{"formula": "Pd2InPb3", "sg": "Fmm2, orthorhombic", "xc": "MACE-MPA-0 (machine-learned potential)", "formation energy from the elements [eV per atom]": -0.25}